Computed values

Crystal & Symmetry & System & Method & Result \\
\hline
B2 NiMn & - & -0.8% [110] uniaxial strain & PET-OMat-S (machine-learned potential) & lowest q = 0 optical phonon frequency ν_opt (minus sign if imaginary) 240.4 1/cm \\
Ba3La & Cmmm, No. 65 & - & HSE06 hybrid DFT & Debye temperature (elastic) 115.0 K \\